{"compound": "Y2NBi", "system": "slab model of the (100) surface, about 11 Å thick (on the ordered crystal's own axes)", "method": "PBEsol", "electronic density of states near the Fermi level (within about 0.2 eV) [states/eV per atom]": 0.148}
{"compound": "cobalt nickel boride CoNiB", "space_group": "Fdd2", "system": "(010) surface plane, 9.2 Å film", "method": "HSEsol", "electronic density of states near the Fermi level (within about 0.2 eV) [states/eV per atom]": 0.411}
{"compound": "intermetallic AgCuZn2(100) surface", "space_group": "I-4m2", "system": "3.7 Å film", "method": "SCAN+rVV10", "remark": "doubtful", "electronic density of states near the Fermi level (within about 0.2 eV) [states/eV per atom]": 0.438}
{"compound": "intermetallic MgSc5Ir4(101) surface", "space_group": "P4/mmm", "system": "12.3 Å film", "method": "r²SCAN-L", "electronic density of states near the Fermi level (within about 0.2 eV) [states/eV per atom]": 0.555}
{"compound": "Ti2Mo6Al", "space_group": "C2/m", "method": "r2SCAN", "electronic density of states near the Fermi level (within about 0.2 eV) [states/eV per atom]": 0.749}
{"compound": "TaNi2P2", "space_group": "P-3m1", "system": "(11-20) surface, 14.6 Å film", "method": "optB86b-vdW", "electronic density of states near the Fermi level (within about 0.2 eV) [states/eV per atom]": 0.565}
{"compound": "Ni5Ge", "space_group": "Cmmm", "system": "(010) surface, 15.5 Å film", "method": "r2SCAN", "electronic density of states near the Fermi level (within about 0.2 eV) [states/eV per atom]": 0.907, "spin polarisation in the vicinity of the Fermi level [%]": -53.61, "largest on-site spin moment [Bohr magnetons]": 0.450}
{"compound": "intermetallic Pt3Cu2(110) surface", "space_group": "P4/m", "system": "4.3 Å film", "method": "PBEsol", "electronic density of states near the Fermi level (within about 0.2 eV) [states/eV per atom]": 1.156}
{"compound": "intermetallic CoGa2(001) surface", "space_group": "Cmcm", "system": "6.9 Å film", "method": "r²SCAN+rVV10", "electronic density of states near the Fermi level (within about 0.2 eV) [states/eV per atom]": 0.643}
{"compound": "VTeSe4", "space_group": "C2/m", "system": "isolated sheet, 3 layers", "method": "r²SCAN+D3(BJ)", "electronic density of states near the Fermi level (within about 0.2 eV) [states/eV per atom]": 0.212, "spin polarisation in the vicinity of the Fermi level [%]": 50.86, "largest on-site spin moment [Bohr magnetons]": 1.548}
{"compound": "intermetallic MnRu3(001) surface", "space_group": "Pmmn", "system": "9.2 Å film", "method": "TASK", "electronic density of states near the Fermi level (within about 0.2 eV) [states/eV per atom]": 0.970}
{"compound": "TiRhPtZn", "space_group": "I-4m2", "system": "(100) surface, 6.0 Å film", "method": "HISS", "electronic density of states near the Fermi level (within about 0.2 eV) [states/eV per atom]": 0.547}
{"compound": "intermetallic Ag5Sn(010) surface", "space_group": "Cmmm", "system": "18.1 Å film", "method": "HSE06", "electronic density of states near the Fermi level (within about 0.2 eV) [states/eV per atom]": 0.238}
{"compound": "silver tin selenide Ag2SnSe3", "space_group": "Imm2", "system": "(010) surface plane, 12.6 Å film", "method": "PBEsol", "electronic density of states near the Fermi level (within about 0.2 eV) [states/eV per atom]": 0.084}
{"compound": "intermetallic CoCu3", "space_group": "C2/m", "method": "HSE06", "electronic density of states near the Fermi level (within about 0.2 eV) [states/eV per atom]": 0.275, "spin polarisation in the vicinity of the Fermi level [%]": -25.33, "largest on-site spin moment [Bohr magnetons]": 2.179}
{"compound": "intermetallic Ba2MgAu6Al", "system": "slab model of the (11-20) surface, about 10 Å thick (on the ordered crystal's own axes), with Cu for the outermost Au", "method": "HSE06", "electronic density of states near the Fermi level (within about 0.2 eV) [states/eV per atom]": 0.386}
{"compound": "Mn(0001) surface", "space_group": "P63/mmc", "system": "5.9 Å film", "method": "PBEsol", "electronic density of states near the Fermi level (within about 0.2 eV) [states/eV per atom]": 1.835}
{"compound": "zirconium aluminum arsenide Zr6AlAs2", "system": "slab model of the (10-10) surface, about 13 Å thick (on the ordered crystal's own axes)", "method": "PBEsol", "electronic density of states near the Fermi level (within about 0.2 eV) [states/eV per atom]": 1.016}
{"compound": "intermetallic BaGa4(100) surface", "space_group": "I4/mmm", "system": "6.8 Å film", "method": "r²SCAN+SOC", "electronic density of states near the Fermi level (within about 0.2 eV) [states/eV per atom]": 0.531}
{"compound": "intermetallic NbW2Mo8(001) surface", "space_group": "C2/m", "system": "11.9 Å film", "method": "PBEsol", "electronic density of states near the Fermi level (within about 0.2 eV) [states/eV per atom]": 0.690}
{"compound": "zirconium tantalum niobium nitride ZrTa2NbN4", "space_group": "P-6m2", "system": "(11-20) surface plane, 7.5 Å film", "method": "r²SCAN+D3(BJ)", "electronic density of states near the Fermi level (within about 0.2 eV) [states/eV per atom]": 0.545}
{"compound": "intermetallic ScAuZnIn(110) surface", "space_group": "F-43m", "system": "11.7 Å film", "method": "r²SCAN+SOC", "electronic density of states near the Fermi level (within about 0.2 eV) [states/eV per atom]": 0.394}
{"compound": "intermetallic V5Mo4(110) surface", "space_group": "I4/mmm", "system": "19.3 Å film", "method": "PBEsol", "electronic density of states near the Fermi level (within about 0.2 eV) [states/eV per atom]": 0.921}
{"compound": "ZrAu2Ga", "space_group": "Fm-3m", "system": "(110) surface, 4.6 Å film", "method": "PBEsol", "electronic density of states near the Fermi level (within about 0.2 eV) [states/eV per atom]": 0.792}